Calculated properties

Crystal & Space group & Case & Functional & Remark & Computed max. energy gap near E$_F$ [eV] & Computed electronic gap between occupied and empty levels [eV] \\
\hline
Ca$_3$In$_2$As$_4$ & Pnnm & - & HSEsol & - & 0.794 & 0.794 \\
ordered YGa$_{0.5}$Al$_{0.5}$O$_3$ & R3 & In incorporated on the Y sublattice (site 1 of 2), 1 out of 8 & GGA-PBEsol & - & 3.676 & 3.676 \\
Al$_6$P$_5$N & P31m & neutral N-on-P antisite defect (site 1 of 2), 36 atoms per supercell & GGA-PBE & - & 1.522 & 1.522 \\
ordered AlP$_{0.75}$As$_{0.25}$ & R3m & Ge incorporated on the P sublattice (site 2 of 3), 1 out of 12 & r²SCAN & doubtful: the moment doesn't fit the electron count, so bands are partly filled on this k-mesh & 1.061 & 0.000 \\